compound  symmetry  case  functional  remark  result
monoclinic In₆Al  C2/m  -  r²SCAN  doubtful: it relaxed to a cell whose proportions differ from the given one's by over 8%  average DOS within approximately ±0.2 eV of the Fermi level 0.400 states/eV per atom
beta-Sn  I4₁/amd  (110)-oriented surface, 10.3 Å film  GGA-PBEsol  -  average DOS within approximately ±0.2 eV of the Fermi level 0.533 states/eV per atom
monoclinic GaIn₃O₆  Pm  -  MACE-MPA-0 (machine-learned potential)  -  E_f -1.8 eV per atom
wurtzite AlAs  P63mc  O substituting for As, 1 in 24  GGA-PBEsol  -  lattice parameter a 3.969 Å; lattice constant c 6.521 Å; average of the 4 shortest interatomic distances from the doping site 2.074 Å; relative change in mean atomic volume -2.589 %